First-principles data

At the MACE-MPA-0 (machine-learned potential) level, Pt3 Ru5 (P-6m2) (+0.8% (0001) biaxial strain) shows an energy relative to the unstrained cell of 3.518 meV/atom and a mean in-plane stress, positive in tension of 4.734 GPa.
At the PET-OMat-S (machine-learned potential) level, Mg1 Ni1 O2 (C2/m) ((001)-plane biaxial strain: +1.5%, cell clamped out of plane) shows an energy relative to the unstrained cell of 5.294 meV/atom and a mean in-plane stress, positive in tension of 5.807 GPa.
At the PBE level, Hf2 O8 Si1 Sn1 (P-1) (-1% (010) biaxial strain) (remark: doubtful: it includes the strain energy of another functional's geometry) shows an energy relative to the unstrained cell of 9.232 meV/atom.
At the SevenNet-l3i5 (machine-learned potential) level, ordered In0.5Al0.5Sb (Pmn21) (+1.5% (100) biaxial strain) shows an energy relative to the unstrained cell of 3.001 meV/atom and a mean in-plane stress, positive in tension of 0.967 GPa.